Calculated properties

r2SCAN+rVV10 predicts that the band of the C-C stretch of C bonded to two C and two Mo (mixed with the bend of CH bonded to two C and two Mo; C-C stretch of CH bonded to two C and Mo; one mode per cell) at the reacting site after the step C5H5* → C5H4* + H* (earlier: Cp is adsorbed alone) on Mo(110) (clean) (cell covering 1.1 square nanometres) (remark: such values missed their lab check in r2SCAN+rVV10; the product may have lower forms) has a harmonic wavenumber of 1273 cm-1.
PBEsol on rescaled r2SCAN geometries predicts that an unsupported (100) film with a thickness of 0.9 nm, made of HfN in Fm-3m (4-atomic-layer film with current flowing along [001] at 300 K) (remark: not checked against measurements) has a ballistic conductance per width (Fermi level shifted by -0.2 eV) of 9.78 G₀/nm, a ballistic conductance per width (Fermi level shifted by -0.1 eV) of 10.8 G₀/nm, a ballistic conductance per width (Fermi level shifted by +0.1 eV) of 12.1 G₀/nm and a ballistic conductance per width (Fermi level shifted by +0.2 eV) of 12.9 G₀/nm.
PW6B95-D3(BJ)//ωB97X-D3(BJ) predicts that the gas-phase ligand exchange SiH(CH3)3 + SiH4 → SiH2(CH3)2 + SiH3CH3 (remark: not checked against measurements) has a reaction enthalpy at 298 K of 3.3 kJ/mol.
r2SCAN ΔSCF on r2SCAN+rVV10 geometries gives a C atom (bonded to 3 H and C; one of 2 alike) of intact adsorbed acetylacetone (enol) on bare anatase TiO2(101) (coverage 0.86 per nm²) a core-level C 1s binding energy (from the vacuum level of the adsorbate-free surface, calibrated to one measured line) of 290.80 eV.
RPBE//r2SCAN+rVV10 gives the reaction O-H* + O-Ta(NtBu)(NMe2)2* → (O)2Ta(NtBu)(NMe2)* + HNMe2 (later ligand exchange; following O-H* + Ta(NtBu)(NMe2)3 → O-Ta(NtBu)(NMe2)2* + HNMe2; the grafted Ta is bonded to one O of the surface) on amorphous SiO2 with 4.1 OH per nm² (1.45 nm² cell) (remark: not checked against measurements; may be largely strain; one patch of a glass that a learned potential made) a reaction energy (to the separated products) of -0.40 eV, a reaction energy (to the adsorbed products, before desorption) of -0.35 eV and a desorption energy of the gaseous product of -0.05 eV.
harmonic transition-state theory on r2SCAN+rVV10//rev-vdW-DF2 gives Si₂H₆(ads) → SiH₃SiH₂(ads) + H(ads) on Si-terminated tetragonal MoSi₂(112), CO-precovered at 9.7 nm⁻² (1.24 nm² of surface per periodic cell) (remark: the same calculation in rev-vdW-DF2 missed its lab check on clean surfaces' barriers; the surface itself rearranges; the layer has a lower arrangement that the search missed; the layer rearranges into a higher form than its reference, and a lower one may exist; may include a further rebuilding of the surface; a lower path may have been missed) a log10 of the forward rate constant in s⁻¹ (200 °C) of -16.4, a log10 of the forward rate constant in s⁻¹ (300 °C) of -11.5 and a log10 of the forward rate constant in s⁻¹ (400 °C) of -8.0.
PBEsol + harmonic transition-state theory on rescaled r2SCAN geometries and vibrations gives Fᵢ diffusion in TaN in P-62m (fastest direction, weakly anisotropic, F kicking out N, 1 bar HF / 1 bar H₂, dilute-solution limit without compound formation) (remark: not checked against measurements; a lower path may have been missed) a log10 of the permeability in atoms/(m s) (100 °C) of -68.3, a log10 of the permeability in atoms/(m s) (400 °C) of -29.9 and a log10 of the permeability in atoms/(m s) (800 °C) of -12.0.
PBEsol on HSE06 geometries predicts that a C-on-O substitution next to a C-on-O substitution in m-ZrO₂ (charge -1, spin 1/2, on the O site with 4 Zr at a mean 2.21 Å and the O site with 3 Zr at a mean 2.09 Å, about C1 symmetry, nucleus: Zr with 6 O at 2.11 to 2.21 Å and 1 C at 2.41 Å, 2.95 Å from the atom with the most spin) (remark: this charge is never the stable one) has a net spin on the atom (in its Voronoi cell) of 0.068 electrons.